DFT results

Compound; Space group; Functional; Remark; Energy relative to the fluorite structure [meV/atom]
rutile HfO2; P42/mnm; MACE-MPA-0 (machine-learned potential); -; -51.99
t-ZrO2; -; WC; doubtful: it includes the strain energy of another functional's geometry; -21.30
CaF2; Pmc21; PET-MAD-S 1.6+D3(BJ) (machine-learned potential); -; 208.6